* Lu3AlO6 (Cmc21): r²SCAN pressure coefficient of the highest-frequency mode 4.6 cm-1/GPa, Grüneisen parameter of the highest-frequency mode 0.99, γ$_{min}$ for phonon modes with ω ≥ 50 cm-1 0.65, modulus of volume elasticity 165 GPa
* β-plumbic oxide (P4$_2$/mnm, No. 136): r²SCAN (remark: In frozen waves, with the same functional and other k-points, the mode nearest to the one at 19 cm⁻¹ lies at 35, so that frequency is doubtful) pressure coefficient of the highest-frequency mode 8.6 cm-1/GPa, Grüneisen parameter of the highest-frequency mode 1.80, γ$_{min}$ for phonon modes with ω ≥ 50 cm-1 -1.7, modulus of volume elasticity 134 GPa; vs experimental value: bulk modulus 170 GPa